{"formula": "cesium copper fluoride CsCuF5", "sg": "Immm, #71", "xc": "r2SCAN", "formation energy [eV per atom]": -1.90}
{"formula": "MoO(PO4)", "sg": "Pnma, #62", "xc": "r2SCAN+U", "distance to the next valence band of its spin [eV]": 0.00}